We ran PBEsol on rescaled r2SCAN geometries on cleavage along the (110) plane of WSi$_{2}$ (I4/mmm) (C11b crystal, both fracture surfaces (W+Si)-terminated, layer spacing 2.27 Å at the cleavage plane) (remark: not checked against measurements) and found that its relaxed cleavage energy (sum over both faces, 1×1 cell) is 5.12 J/m², its unrelaxed work of separation (both surfaces combined) is 5.39 J/m² and its σ$_{max}$ of the rigid traction–separation curve (estimated at the r²SCAN peak position) is 39.9 GPa.
We ran r2SCAN on an O atom (of a hydroxyl; neighbours In at 2.14 Å (which has 5 O), In at 2.20 Å (6 O), In at 2.60 Å (5 O); H at 1.000 Å; 1.0 Å from the defect) at an O vacancy holding two H (charge +2; as one H on metal and a hydroxyl; the missing O was bonded to 3 In and 1 Zn; nearest metals In at 2.1 Å, In at 2.1 Å, In at 2.6 Å, Zn at 2.7 Å and In at 3.6 Å) in amorphous 5:1:3 indium-gallium-zinc oxide (remark: not checked against measurements; a learned potential made the glass; includes a lasting rearrangement of the glass; without the cell's charged background, about 0.2 eV higher per unit of positive charge; with the core hole its sign may differ) and found that its O 1s binding energy shift in the initial-state approximation, relative to the O mean in the pristine film is 0.47 eV and its O 1s binding energy shift without final-state effects, relative to the same atom in the absence of the defect is 1.08 eV.
When a two-atom system of uncharged K and Mo in free space (lowest electronic state found, unrestricted calculation) is calculated with scalar-relativistic PBE0 (remark: unlike r2SCAN's), the excess of α over β electrons at an interatomic distance of 1.8 Å is 3.
We ran RPBE//r2SCAN+rVV10 on the reaction AlI* + F* + SiI4(g) → AlI2* + SiFI3(g) at the added Al atom (originally bonded to 5 F) on α-AlF$_{3}$(01$\bar{1}$2) with one extra AlF$_{3}$ formula unit (cell area 1.92 nm²) (remark: not checked against measurements; a state may be metastable) and found that its ΔE of ligand uptake is 0.27 eV.
We ran LAK on r2SCAN geometries on a Zn atom (neighbours O at 1.89, 1.95, 2.07, 2.21 and 2.43 Å; H at 2.04 Å; nearest metal Ga at 2.81 Å; 2.04 Å from the defect) at interstitial H (charge 0; as H on metal; nearest metals Zn at 2.0 Å, Ga at 2.1 Å, Ga at 2.6 Å, Ga at 2.9 Å and Ga at 3.2 Å) in amorphous 1:4:1 indium-gallium-zinc oxide (remark: a learned potential made the glass; this form is never the stable one in HSE06) and found that its N$_{s}$↑ − N$_{s}$↓ in the atom's PAW sphere is -0.007 electrons, its p contribution to the atom's net spin in its projector augmented-wave (PAW) sphere is 0.003 electrons and its d-projected spin population within the atomic PAW sphere is 0.038 electrons.
We ran optB88-vdW//rev-vdW-DF2 on *C$_{2}$H$_{4}$ → *CH$_{2}$CH + *H over Ru(10$\bar{1}$1) (remark: not checked against measurements) and found that its reaction energy with each species adsorbed separately is -0.21 eV.
When the gas-phase reaction ZnMeEt → ZnHMe + C2H4 is calculated with transition-state theory on ωB97M-V//PBE0-D3(BJ) (remark: not checked against measurements), the log10[k∞(200 °C)/s⁻¹] is -8.6, the log10[k∞(300 °C)/s⁻¹] is -4.8 and the log10[k∞(400 °C)/s⁻¹] is -2.1.
When CH$_{3}$CHCH$_{2}$N(CH$_{3}$)CH$_{3}$ on Ni/Si-terminated NiSi(111) is calculated with RPBE//rev-vdW-DF2 (remark: the same calculation in rev-vdW-DF2 missed its lab check), the energy of formation from CH$_{4}$(g), NH$_{3}$(g) and H$_{2}$(g) is 4.72 eV.
When the band of the Si-N stretch of NH2 bonded to Si (mixed with the motion of the slab's own bonds; one mode per cell) at the reacting site after the step N-H* + Hf(NEtMe)4 → N-Hf(NEtMe)3* + HNEtMe on β-Si3N4(0001) with 6.0 NH2 and 6.0 NH per nm² (1.5 nm² cell) is calculated with PBEsol (remark: not checked against measurements; the product may have lower forms), the infrared intensity per cell for polarization perpendicular to the surface is 5.2 km/mol.
When an isolated pair of neutral Fe and Ni atoms (lowest electronic state found, positive if the Ni end is positive) is calculated with scalar-relativistic r2SCAN, the μ at 2 Å separation is -0.52 D.
We ran harmonic transition-state theory on RPBE//rev-vdW-DF2 on the reaction Rh(cod)(Cp)* → Rh(cod)* + (Cp)* on Rh(111) precovered with 3.8 NH per nm² (1.57 nm² cell, cod: 1,5-cyclooctadiene) (remark: any barrier to entering the layer is left out; only an estimate, as no saddle converged; may be too fast, as any rise to the separated fragments isn't counted) and found that its log10 of the reactive sticking coefficient at 300 °C, neglecting site blocking by the layer is -17.4.
We ran PBEsol on r2SCAN+rVV10 geometries on a freestanding ZrO$_{2}$ membrane with (110) faces and 8 cation layers, derived from the monoclinic P21/c polymorph (after adsorption of 1 HF per 39 Å² on each of the two surfaces) (remark: not checked against measurements) and found that its surface energy σ (mean of both faces, relative to the crystal and free HF at 0 K) is 0.5 J/m², its relative energy (references: bulk monoclinic P21/c and free HF, 0 K) is 136.4 meV per cation and its ΔE per adsorbed HF with respect to the clean film (negative when adsorption is favored) is -2.211 eV.
We ran ωB97M-V//ωB97X-D3(BJ) on the gas-phase dissociation tBu-dad⁻ → (CH3)3CNCHCHN + tBu⁻ (parent molecule: 1,4-di-tert-butyl-1,4-diazabutadiene) (remark: not checked against measurements) and found that its dissociation energy at 0 K is 3.48 eV.
When the point defect $\mathrm{Al_{In}}$ in GaInZnO$_{4}$ (R3m) (ordered supercell, charge state 0, 1E+20 defects/cc, isotropic average) is calculated with PBEsol (partly with r2SCAN force constants) + T-matrix and Boltzmann transport (remark: the same calculation in r2SCAN missed its lab check; the real, disordered material conducts heat much less well), the phonon thermal conductivity at room temperature with the defect's mass mismatch but unchanged force constants is 21.7 W/m-K and the LTC at room temperature with the defect modelled solely by changes in interatomic force constants is 22.5 W/m-K.
We ran r2SCAN+rVV10//rev-vdW-DF2 on a RuCl adsorbate on Al-terminated RuAl(100) bearing 5.6 C atoms nm⁻² (A = 1.07 nm²) (remark: the same calculation in rev-vdW-DF2 missed its lab check on clean surfaces; the surface itself rearranges; the layer rearranges into a higher form than its reference, and a lower one may exist) and found that its energy of formation from Ru(s), HCl(g) and H$_{2}$(g) is -1.60 eV and its ΔΔE_ads vs. clean surface (positive = weaker binding) is -1.36 eV.
When the gas-phase dissociative electron attachment e⁻ + HfCp2H2 → HfCp2H⁻ + H is calculated with PBE0-D3(BJ)//ωB97X-D3(BJ) (remark: not checked against measurements; a ground state's spin is unsure), the thermodynamic energy threshold E$_{thr}$ at 0 K is 2.75 eV.
When the solute Ag on the (111) surface of Cu (Fm-3m) (unreconstructed, with the A step (close-packed, with a square microfacet), on the vicinal (557) surface with terraces 12.4 Å wide, one Ag per 7.6 Å of step, with Ag in place of a top-layer Cu atom in the terrace's middle) is calculated with PBEsol (remark: converged only to about 0.04 eV), the ΔΦ relative to the clean surface is 0.03 eV.
We ran r2SCAN-D4//PBE0-D3(BJ) on the gas-phase reaction Hf(SiCl3)(NMe2)3 → Hf(NMe2)3 + SiCl3 (remark: not checked against measurements) and found that its bond dissociation enthalpy at 298 K is 315.6 kJ/mol.
We ran B2GP-PLYP-D3(BJ)//ωB97X-D3(BJ) on gaseous IrClBr2 (name: dibromochloroiridium) and found that its ΔE(triplet → singlet) excluding zero-point energy is 0.18 eV and its electronic energy of the S = 2 state relative to the S = 1 state is 0.44 eV.
When the reaction SiH* → H* + Si* on Mo(110) precovered with 10.7 F per nm² (1.12 nm² cell) is calculated with rev-vdW-DF2 (remark: this method missed its lab check on clean surfaces' barriers; the layer rearranges into a higher form than its reference, and a lower one may exist; the layer has a lower arrangement that the search missed; the saddle is mainly another motion than the bond's breaking), the transition-state energy relative to the adsorbed reactant is 0.26 eV and the activation energy of the reverse reaction from the separately adsorbed products is 0.43 eV.
When an In atom (bonded to 5 O; 3.63 Å from the defect) at interstitial H (charge +1; as a hydroxyl; nearest metals Ga at 2.4 Å, Zn at 2.6 Å, Zn at 2.7 Å, Zn at 2.8 Å and Ga at 3.2 Å) in amorphous In-Ga-Zn oxide (In:Ga:Zn = 1:3:6) is calculated with r2SCAN (remark: not checked against measurements; a learned potential made the glass; without the cell's charged background, about 0.2 eV higher per unit of positive charge; with the core hole its sign may differ), the In 1s binding energy shift in the initial-state approximation, relative to the In mean in the pristine film is -0.20 eV and the In 1s binding energy shift without final-state effects, relative to the same atom in the absence of the defect is 0.10 eV.
When a Ga vacancy with added H near the interface of amorphous Al$_{2}$O$_{3}$ on amorphous InGaZnO$_{4}$ (2.2 Å into the a-InGaZnO$_{4}$ from interface 1) is calculated with HISS (remark: one site in one model; shallow levels aren't counted; the passivant doesn't stay bonded at the defect; includes a wider rearrangement of the stack; its depth differs with its charge), the q(E$_{F}$ = E$_{VBM}$), a-InGaZnO$_{4}$ is 4 e and the stable charge state with the Fermi level at the conduction band minimum of a-InGaZnO$_{4}$ is -2 e.
We ran ωB97M-V//ωB97X-D3(BJ) on the gas-phase dissociation SiCl2(NEt2)⁺ → SiCl(NEt2) + Cl⁺ (remark: not checked against measurements) and found that its dissociation energy at 0 K is 9.16 eV.
We ran ωB97M-V//ωB97X-D3(BJ) on gaseous SiF(NH3) (name: amminefluorosilicon) (remark: not checked against measurements) and found that its vertical ionization potential is 5.88 eV, its IP_ad is 5.78 eV, its AEA (anion consists of loosely bound fragments) is 0.23 eV and its VDE of the anionic complex of weakly interacting fragments is 1.08 eV.
We ran PBEsol (partly with r2SCAN force constants) + T-matrix and Boltzmann transport on Ti on Si's site in diamond cubic Si (Fd-3m) (neutral, 1e20 defects/cm³) (remark: the same calculation in r2SCAN missed its lab check; from a small supercell, whose images affect the defect strongly) and found that its phonon thermal conductivity at room temperature with mean free paths limited to 20 nm by boundary scattering is 10.8 W/m-K, its phonon thermal conductivity at room temperature with mean free paths limited to 100 nm by boundary scattering is 19.0 W/m-K and its phonon thermal conductivity at room temperature with mean free paths limited to 1000 nm by boundary scattering is 28.8 W/m-K.
When a C atom (bonded to H, O and 2 C) of intact adsorbed iPrOH on amorphous HfO$_{2}$ surface with OH at an areal density of 6.7 nm⁻² (adsorption density 0.84 nm⁻²) is calculated with HSE06 ΔSCF on r2SCAN+rVV10 geometries (remark: not checked against measurements; one small patch, and a learned potential made the glass), the core-level C 1s binding-energy shift (relative to C bonded to H, O and 2 C in gaseous iPrOH) is -0.85 eV.
When the (111) coherent twin boundary in ZnTe (F$\bar{4}$3m) (rotational twin) is calculated with PBEsol on r2SCAN geometries, the change in electron potential energy across the fault in the direction of the cation face is -0.011 eV.
We ran optB88-vdW//rev-vdW-DF2 on the reaction Hf(N(CH3)2)2(NH2)* → Hf(N(CH3)2)2(NH)* + H* on Hf/N-terminated HfN(100) (remark: this method puts whole depositions too far uphill; the program warned about an electronic state) and found that its reaction energy with each species adsorbed separately is -0.71 eV.
When InP (F-43m) (in biaxial tension in (111), equal strains in the plane, free along its normal) is calculated with RPBE, the in-plane Cauchy stress (σ$_{1}$ + σ$_{2}$)/2 under 24% biaxial strain is 8.99 GPa.
When H2 adsorbed on amorphous SiO2 with 4.1 OH per nm², carrying the product of O-H* + Ru(C6H6)(chd) → O-Ru(C6H6)(chd·H)* (A = 1.45 nm², P = 10 Pa) is calculated with transition-state theory on HSE06-D3(BJ)//r2SCAN+rVV10 (remark: not checked against measurements; one patch of a glass that a learned potential made; the precursor's own reaction is doubtful; the reference surface relaxed to a lower form; the slab has a lower form), the log10 of the equilibrium fractional coverage of the molecular (non-dissociated) precursor state at 250 °C, ignoring its reactions is -8.1.
We ran HSE06 on r2SCAN geometries on a Zn atom (bonded to 4 O; 3.13 Å from the defect) at interstitial H (charge -1; as H on metal; nearest metals Zn at 1.6 Å, Zn at 2.0 Å, Zn at 2.5 Å, Zn at 2.7 Å and Zn at 3.1 Å) in amorphous 1:1:4 indium-gallium-zinc oxide (remark: such values missed their lab check; a learned potential made the glass; usually not the lowest form at this charge) and found that its ⁶⁷Zn NQCC (C_Q) is -18.4 MHz.
When dissociation of adsorbed SiH$_{2}$OH into SiHOH* and H* on Si-terminated Mo$_{5}$Si$_{3}$(110) is calculated with harmonic transition-state theory on r2SCAN+rVV10//rev-vdW-DF2 (remark: the same calculation in rev-vdW-DF2 missed its lab check on barriers), the decadic logarithm of the forward rate coefficient in s⁻¹ at 200 °C is 7.2, the decadic logarithm of the forward rate coefficient in s⁻¹ at 300 °C is 8.2, the decadic logarithm of the forward rate coefficient in s⁻¹ at 400 °C is 8.9 and the log10 of the reverse reaction rate per site in s⁻¹ at unit coverages and 300 °C is 7.6.